Calculated properties

Compound & Functional & Remark & d(C–H) at the transition state for the bond being cleaved [Å] & ν‡ (magnitude of the imaginary frequency, fixed slab) [cm-1] & net Bader charge on the adsorbate in the activated complex [e] & ZPE correction to the forward barrier [eV] \\
\hline
CH$_{3}$N(ads) → CH$_{2}$N(ads) + H(ads) on the Mo(111) surface & rev-vdW-DF2 & - & 1.53 & 1010 & -1.16 & -0.14 \\
reaction Rh(MeCp)* → Rh(cyclo[C(CH2)CHCHCHCH])* + H* on Rh(211) & rev-vdW-DF2 & - & 1.57 & 875 & -0.07 & -0.15 \\
the reaction CH3CHO* → CH3CO* + H* on Ir(111) & rev-vdW-DF2 & the saddle is mainly another motion than the bond's breaking & 1.16 & 59 & -0.35 & -0.05 \\
CH$_{2}$CHCHCH$_{2}$(ads) → CH$_{2}$CHCHCH(ads) + H(ads) on Si-terminated C54-phase TiSi$_{2}$(111) & rev-vdW-DF2 & - & 1.60 & 841 & -1.66 & -0.13 \\
surface reaction cyclo[C(C(CH$_{2}$)$_{2}$)CH(O)CHC(C)CHCH](a) → cyclo[C(C(CH)(CH$_{2}$))CH(O)CHC(C)CHCH](a) + H(a) on the Ru(0001) facet & rev-vdW-DF2 & - & 1.58 & 916 & -1.66 & -0.17 \\
CH$_{3}$C(CH$_{3}$)N(ads) → CH$_{3}$C(CH$_{2}$)N(ads) + H(ads) on NiSi(111) with mixed Ni/Si termination & rev-vdW-DF2 & - & 1.54 & 1055 & -1.38 & -0.16 \\
the reaction CH3CH2CH* → CH3CH2C* + H* on Ni(111) & rev-vdW-DF2 & the saddle is mainly another motion than the bond's breaking & 1.27 & 100 & -0.31 & -0.09 \\